DFT results

## amorphous InGaZnO4 (cooled at 270 K/ps), O atom (bonded to 1 In and 2 Ga; 3.10 Å from the defect) at an O vacancy (charge 0; the missing O was bonded to 2 Ga and 1 Zn; nearest metals Zn at 1.6 Å, Ga at 1.8 Å, Ga at 1.8 Å, Zn at 3.2 Å and In at 3.4 Å)
DFT-r2SCAN results
remark: not checked against measurements; a learned potential made the glass; with the core hole its sign may differ
initial-state O 1s binding-energy shift (relative to its element's mean in the defect-free film): 0.36 eV
initial-state O 1s binding-energy shift (relative to the same atom without the defect): 0.07 eV